Calculations on an F atom (bonded to Mo, and to Ga of the surface) of intact adsorbed MoF6 on clean surface of InGaZnO4 in the amorphous phase (coverage 0.86 per nm²) with r²SCAN ΔSCF on r²SCAN+rVV10 geometries (remark: not checked against measurements; one small patch, and a learned potential made the glass; partly dissociated, with a bond stretched by over 18%; a bond of the surface opens) yield a F 1s binding energy minus that of F bonded to Mo in gaseous MoF6 of -1.81 eV, a F 1s CLS in the initial-state approximation, relative to F bonded to Mo in isolated MoF6 molecules of -1.04 eV and a final-state contribution to the F 1s core-level shift relative to F bonded to Mo in gas-phase MoF6 of -0.77 eV.